| crystal | symmetry | theory | result |
|---|---|---|---|
| orthorhombic yttrium tantalum carbide (YTaC2) | #62 | r2SCAN | DOS at EF with SOC 0.24 per eV per atom; cohesive energy including spin-orbit coupling 7.30 eV/atom |
| monoclinic Sc4FeAu intermetallic | #15 | r2SCAN | DOS at EF with SOC 0.81 per eV per atom |
| monoclinic YNi2Sn2 intermetallic | #12 | r2SCAN | DOS at EF with SOC 0.65 per eV per atom |
| triclinic silver iridium oxide (AgIrO4) | #2 | r2SCAN | DOS at EF with SOC 0.29 per eV per atom |
| monoclinic CaIrZnIn intermetallic | #12 | r2SCAN | DOS at EF with SOC 0.51 per eV per atom |
| orthorhombic Zr3Ir2CuGa2Al | #38 | r2SCAN | DOS at EF with SOC 0.21 per eV per atom |
| cubic BaSrPdAu intermetallic | #216 | r2SCAN | DOS at EF with SOC 0.55 per eV per atom |
| orthorhombic scandium nickel telluride (Sc7Ni2Te2) | #44 | r2SCAN | DOS at EF with SOC 0.74 per eV per atom |